reaction Mo(acac)3(g) + 4 chd(g) → Mo(s) + 7/2 cyclo[CH2CH2CH2CH2CHCH](g) + 3 CH3CCC(CH3)O(g) + 3 CO(g), acac: acetylacetonate, chd: 1,3-cyclohexadiene; r²SCAN+rVV10//rev-vdW-DF2 (remark: this method missed its lab check, putting depositions too far uphill); ΔE_elec of reaction 8.07 eV; reaction free energy at 200 °C with each gas at 1 bar 3.72 eV; reaction free energy at 300 °C with each gas at 1 bar 2.88 eV; reaction free energy at 400 °C with each gas at 1 bar 2.04 eV
the reaction Rh(C2H4)2Cp(g) + 10 O2(g) → Rh(s) + 9 CO2(g) + 9/2 H2(g) + 2 H2O(g); RPBE//rev-vdW-DF2 (remark: this method missed its lab check, putting depositions too far uphill); ΔE_elec of reaction -40.40 eV; reaction free energy at 200 °C with each gas at 1 bar -43.20 eV; reaction free energy at 300 °C with each gas at 1 bar -43.68 eV; reaction free energy at 400 °C with each gas at 1 bar -44.18 eV